Simulation summary

r2SCAN gives IrNi₃Si₄ (Pm) a near-Fermi-level density of states (DOS, window half-width ≈ 0.2 eV) of 0.256 states/eV per atom.
PBE+D3(BJ) gives BiSb₃Se₃Te₃ (Cm) an E_f of -0.16 eV atom⁻¹.